First-principles data

ordered BaTe₀.₂S₀.₈ (space group No. 12)
functional: r2SCAN+rVV10
electron density of states mass: 1.0 m_e
effective density of conduction states at 300 K: 2.7e+19 per cm³
distance to the next conduction band: 0.92 eV
hole mass: 1.0 m_e
hole density of states mass: 1.5 m_e
effective density of valence states at 300 K: 4.4e+19 per cm³

Rb₃VF₆ (rubidium vanadium fluoride) (space group No. 2)
functional: r2SCAN+U
electron density of states mass: 21 m_e
effective density of conduction states at 300 K: 2.4e+21 per cm³
distance to the next conduction band of its spin: 1.86 eV
distance to the conduction bottom of the other spin: 1.25 eV
hole density of states mass: 22 m_e
effective density of valence states at 300 K: 2.6e+21 per cm³

CCaCsFO₃ (space group No. 189)
functional: r²SCAN
electron density of states mass: 0.57 m_e
effective density of conduction states at 300 K: 1.1e+19 per cm³
distance to the next conduction band: 0.45 eV
hole mass: 7.0 m_e
hole density of states mass: 6.1 m_e
effective density of valence states at 300 K: 3.8e+20 per cm³

Cl₂F₄K₂Mn (space group No. 139)
functional: r2SCAN+U
electron density of states mass: 2.0 m_e
effective density of conduction states at 300 K: 7.1e+19 per cm³
distance to the next conduction band of its spin: 1.01 eV
distance to the conduction bottom of the other spin: 1.70 eV
hole mass: 8.4 m_e
hole density of states mass: 7.4 m_e

Cs₂SnF₄ (cesium tin fluoride) (space group No. 63)
functional: r²SCAN
electron density of states mass: 1.6 m_e
effective density of conduction states at 300 K: 5.1e+19 per cm³
distance to the next conduction band: 1.60 eV
hole mass: 1.0 m_e
hole density of states mass: 5.3 m_e
effective density of valence states at 300 K: 3e+20 per cm³

Cl₈H₂RuTl (space group No. 2)
functional: r2SCAN+rVV10
electron density of states mass: 8.5 m_e
effective density of conduction states at 300 K: 6.2e+20 per cm³
distance to the next conduction band of its spin: 0.33 eV
hole mass: 30 m_e
hole density of states mass: 15 m_e
effective density of valence states at 300 K: 1.4e+21 per cm³

Mg₂FeH₆ (magnesium iron hydride) (space group No. 225)
functional: r²SCAN
electron density of states mass: 2.2 m_e
effective density of conduction states at 300 K: 8.2e+19 per cm³
distance to the next conduction band: 1.87 eV
hole mass: 6.8 m_e
hole density of states mass: 33 m_e
effective density of valence states at 300 K: 4.7e+21 per cm³

K₃OsH₇ (potassium osmium hydride) (space group No. 42)
functional: r²SCAN
electron density of states mass: 0.83 m_e
effective density of conduction states at 300 K: 1.9e+19 per cm³
distance to the next conduction band: 0.38 eV
hole mass: 16 m_e
hole density of states mass: 22 m_e
effective density of valence states at 300 K: 2.5e+21 per cm³

CaYCuTe₃ (calcium yttrium copper telluride) (space group No. 11)
functional: r2SCAN+rVV10
electron density of states mass: 0.79 m_e
effective density of conduction states at 300 K: 1.8e+19 per cm³
distance to the next conduction band: 0.37 eV
hole mass: 0.60 m_e
hole density of states mass: 1.3 m_e
effective density of valence states at 300 K: 3.6e+19 per cm³

Ac2FeSnO6 (space group P21/c)
functional: r2SCAN+U
electron density of states mass: 0.39 m_e
effective density of conduction states at 300 K: 6e+18 per cm³
distance to the next conduction band of its spin: 0.82 eV
hole mass: 8.4 m_e
hole density of states mass: 8.6 m_e
effective density of valence states at 300 K: 6.3e+20 per cm³

BrN₃Pr₆S₄ (space group No. 62)
functional: r²SCAN
electron density of states mass: 2.5 m_e
effective density of conduction states at 300 K: 9.7e+19 per cm³
distance to the next conduction band: 0.00 eV
hole mass: 1.9 m_e
hole density of states mass: 3.7 m_e
effective density of valence states at 300 K: 1.8e+20 per cm³

GeKScTe₃ (space group No. 11)
functional: r2SCAN+rVV10
electron density of states mass: 1.2 m_e
effective density of conduction states at 300 K: 3.3e+19 per cm³
distance to the next conduction band: 0.18 eV
hole mass: 1.1 m_e
hole density of states mass: 2.2 m_e
effective density of valence states at 300 K: 8.2e+19 per cm³

Pb3Se2Cl2 (space group C2/m)
functional: r2SCAN+rVV10
electron density of states mass: 0.57 m_e
effective density of conduction states at 300 K: 1.1e+19 per cm³
distance to the next conduction band: 0.86 eV
hole mass: 0.42 m_e
hole density of states mass: 0.96 m_e
effective density of valence states at 300 K: 2.4e+19 per cm³

Na₃LiMo₂O₆ (sodium lithium molybdenum oxide) (space group No. 2)
functional: r2SCAN+U
electron density of states mass: 4.1 m_e
effective density of conduction states at 300 K: 2.1e+20 per cm³
distance to the next conduction band of its spin: 1.14 eV
hole mass: 5.0 m_e
hole density of states mass: 5.7 m_e
effective density of valence states at 300 K: 3.4e+20 per cm³

C6H4BO2Cl (space group C2/c)
functional: r2SCAN+rVV10
electron density of states mass: 3.6 m_e
effective density of conduction states at 300 K: 1.7e+20 per cm³
distance to the next conduction band: 0.06 eV
hole mass: 2.9 m_e
hole density of states mass: 5.5 m_e
effective density of valence states at 300 K: 3.3e+20 per cm³

C₁₂H₁₂N₂O₂S₂ (space group No. 2)
functional: r2SCAN+rVV10
electron density of states mass: 12 m_e
effective density of conduction states at 300 K: 1e+21 per cm³
distance to the next conduction band: 0.04 eV
hole mass: 25 m_e
hole density of states mass: 11 m_e
effective density of valence states at 300 K: 9.7e+20 per cm³

GeNa₂P₂Sn (space group No. 156)
functional: r2SCAN+rVV10
electron density of states mass: 1.1 m_e
effective density of conduction states at 300 K: 3e+19 per cm³
distance to the next conduction band: 0.76 eV
hole mass: 0.47 m_e
hole density of states mass: 2.8 m_e
effective density of valence states at 300 K: 1.2e+20 per cm³

Na₃La₂AcSe₆ (sodium lanthanum actinium selenide) (space group No. 12)
functional: r2SCAN+rVV10
electron density of states mass: 1.3 m_e
effective density of conduction states at 300 K: 3.6e+19 per cm³
distance to the next conduction band: 0.27 eV
hole mass: 1.4 m_e
hole density of states mass: 4.1 m_e
effective density of valence states at 300 K: 2.1e+20 per cm³

CuMg4Al9Si9O36 (space group P2)
functional: r²SCAN
electron density of states mass: 0.76 m_e
effective density of conduction states at 300 K: 1.6e+19 per cm³
distance to the next conduction band: 1.55 eV
hole density of states mass: 21 m_e
effective density of valence states at 300 K: 2.5e+21 per cm³
distance to the next valence band: 0.48 eV

AsCaMn₂N (space group No. 63)
functional: r²SCAN
electron density of states mass: 1.7 m_e
effective density of conduction states at 300 K: 5.7e+19 per cm³
distance to the next conduction band of its spin: 0.06 eV
hole mass: 1.4 m_e
hole density of states mass: 4.1 m_e
effective density of valence states at 300 K: 2e+20 per cm³

SrNiIrO₆ (strontium nickel iridium oxide) (space group No. 149)
functional: r2SCAN+U
electron density of states mass: 9.1 m_e
effective density of conduction states at 300 K: 6.9e+20 per cm³
distance to the next conduction band of its spin: 0.04 eV
hole mass: 27 m_e
hole density of states mass: 16 m_e
effective density of valence states at 300 K: 1.6e+21 per cm³

Li₄Sc₃PuSe₈ (lithium scandium plutonium selenide) (space group No. 166)
functional: r²SCAN
electron density of states mass: 5.4 m_e
effective density of conduction states at 300 K: 3.2e+20 per cm³
distance to the next conduction band of its spin: 0.00 eV
distance to the conduction bottom of the other spin: 0.10 eV
hole mass: 2.0 m_e
hole density of states mass: 1.4 m_e

HfTiPd₂Sn₂ intermetallic (space group No. 6)
functional: r²SCAN
electron density of states mass: 1.7 m_e
effective density of conduction states at 300 K: 5.6e+19 per cm³
distance to the next conduction band: 0.00 eV
hole mass: 0.95 m_e
hole density of states mass: 3.1 m_e
effective density of valence states at 300 K: 1.4e+20 per cm³

K₂NaInBr₆ (potassium sodium indium bromide) (space group No. 14)
functional: r2SCAN+rVV10
electron density of states mass: 0.64 m_e
effective density of conduction states at 300 K: 1.3e+19 per cm³
distance to the next conduction band: 0.48 eV
hole mass: 8.0 m_e
hole density of states mass: 18 m_e
effective density of valence states at 300 K: 1.9e+21 per cm³

Br₂Cl₄PoRb₂ (space group No. 87)
functional: r2SCAN+rVV10
electron density of states mass: 1.9 m_e
effective density of conduction states at 300 K: 6.8e+19 per cm³
distance to the next conduction band: 0.67 eV
hole mass: 1.8 m_e
hole density of states mass: 2.1 m_e
effective density of valence states at 300 K: 7.7e+19 per cm³

GeRhS (space group No. 4)
functional: r²SCAN
electron density of states mass: 2.5 m_e
effective density of conduction states at 300 K: 9.9e+19 per cm³
distance to the next conduction band: 0.26 eV
hole mass: 0.59 m_e
hole density of states mass: 1.3 m_e
effective density of valence states at 300 K: 3.6e+19 per cm³

RbKH2 (space group R-3m)
functional: r²SCAN
electron density of states mass: 1.2 m_e
effective density of conduction states at 300 K: 3.3e+19 per cm³
distance to the next conduction band: 1.78 eV
hole mass: 1.4 m_e
hole density of states mass: 3.9 m_e
effective density of valence states at 300 K: 1.9e+20 per cm³

Ba₃CdRuO₆ (barium cadmium ruthenium oxide) (space group No. 167)
functional: r²SCAN
electron density of states mass: 2.0 m_e
effective density of conduction states at 300 K: 6.9e+19 per cm³
distance to the next conduction band of its spin: 0.22 eV
distance to the conduction bottom of the other spin: 1.49 eV
hole mass: 6.0 m_e
hole density of states mass: 5.5 m_e

ordered Cd₀.₇₅Zn₀.₂₅F₂ (space group No. 221)
functional: r²SCAN
electron density of states mass: 0.40 m_e
effective density of conduction states at 300 K: 6.4e+18 per cm³
distance to the next conduction band: 4.74 eV
hole mass: 2.9 m_e
hole density of states mass: 7.9 m_e
effective density of valence states at 300 K: 5.6e+20 per cm³

AsBr₆Rb₃ (space group No. 14)
functional: r2SCAN+rVV10
electron density of states mass: 2.3 m_e
effective density of conduction states at 300 K: 9e+19 per cm³
distance to the next conduction band: 0.00 eV
hole mass: 4.1 m_e
hole density of states mass: 4.7 m_e
effective density of valence states at 300 K: 2.6e+20 per cm³

cubic BiK₃
functional: r2SCAN+rVV10
electron density of states mass: 0.11 m_e
effective density of conduction states at 300 K: 9.6e+17 per cm³
distance to the next conduction band: 2.31 eV
hole mass: 4.7 m_e
hole density of states mass: 11 m_e
effective density of valence states at 300 K: 9.7e+20 per cm³

C₂₀H₂₀N₂O₆ (space group No. 2)
functional: r2SCAN+rVV10
electron density of states mass: 3.8 m_e
effective density of conduction states at 300 K: 1.9e+20 per cm³
distance to the next conduction band: 0.65 eV
hole mass: 5.5 m_e
hole density of states mass: 5.6 m_e
effective density of valence states at 300 K: 3.3e+20 per cm³